Simulation summary

With PBE0-D3(BJ)//ωB97X-D3(BJ), we obtain for the gas-phase dissociative electron attachment e⁻ + GeMe3(acac) → GeMe3⁻ + acac (acac: acetylacetonato) (remark: not checked against measurements) a reaction threshold energy from thermochemistry at 0 K of 2.11 eV.